First-principles data

At the r2SCAN+SOC level, Ag incorporated on the Cu sublattice (Ag(Cu)) in GaCd₂CuS₄ [I4̄2m] (1-in-5 replacement) (remark: doubtful: it includes the strain energy of another functional's geometry) shows an energy of substitution of 0.17 eV. In the lab, InSb (zinc blende, F-43m) shows a work function of 4.77 eV. At the r2SCAN+SOC level, the (100) β-Sn-type InSb surface (8.7 Å slab) shows a work function of 4.38 eV. At the DFT-PBEsol level, the (010) surface of Ta3CN2 [Amm2] (9.2 Å film) shows a work function of 4.48 eV. In experiments on S (S8 molecular solid, Fddd), the density is 2.07 g/cm³ (298 K). At the DFT (LDA) level, S [Pm-3m] shows a cell parameter a of 2.526 angstrom, a density of 3.302 g/cm^3, a ⟨dNN⟩ of 2.526 angstrom and a mean bond length at the S site for 6-fold coordination of 2.526 angstrom. In experiments on SiO2 (phase not stated), the mean surface energy is 0.3 J/m². At the SevenNet-0 (machine-learned potential) level, the (110) surface of orthorhombic tridymite (SiO₂) [C222₁] (4.4 Å slab) shows a surface energy per unit area of 0.54 J/m^2. According to SevenNet-l3i5 (machine-learned potential), MgCdInGa3O8 [R3m] has a speed of sound (shear waves, polycrystal) of 3.093 km s⁻¹ and an elastic-constant Debye temperature TD of 451.2 K. At the DFT-PBE level, a (001) film of LuScO₃ (around 12 Å in thickness, indices relative to the ordered structure's axes, outermost O exchanged for Se) shows an ionization potential of 4.92 eV. At the DFT-PBEsol level, the (101̄0) Al₃Cu surface [P3̄m1] (9.7 Å slab) shows a calculated band gap of 0.00 eV. According to DFT-r2SCAN, Al incorporated on the Si sublattice (Al(Si)) in Ge₂SiC [P4̄m2] (1-in-8 replacement) has a density of electronic states g(E) within roughly 0.4 eV on either side of the Fermi level of 0.141 states/eV per atom. According to LAK, Zr₂Hf₅N₇ [Immm] has a density of electronic states g(E) within roughly 0.4 eV on either side of the Fermi level of 0.290 states/eV per atom. At the PBE0@PBE level, cubic CsO₄Cl [F4̄3m] (remark: doubtful: the cell's symmetry or starting geometry may have kept it from a lower structure) shows a calculated Eg^dir of 7.986 eV. At the DFT-PBEsol level, the (100) In₂O₃ surface [C2/m] (5.8 Å slab) shows a surface energy per unit area of 0.84 J/m^2. According to r2SCAN+D3(BJ), ZrHf₂SSe₅ [Cm] has an average volume per atom of 24.9 A^3/atom. According to DFT-PBEsol, Cu₂La [P6/mmm] has a density of electronic states g(E) within roughly 0.4 eV on either side of the Fermi level of 0.649 states/eV per atom. According to DFT-HSE06, ScIn2AlO6 [Cm] has a calculated band gap of 4.25 eV. At the DFT-PBE level, a sheet of SnGeSb4Te8 shows a calculated band gap of 0.50 eV.